First-principles data

[r2SCAN+U] AgNiGaF6 (space group P-31c): nickel site moment = 1.75 μB, fluorine site moment = 0.03 μB
[r2SCAN meta-GGA] CrCoIr6 (space group P4/mmm): chromium site moment = -2.32 μB, cobalt site moment = 2.07 μB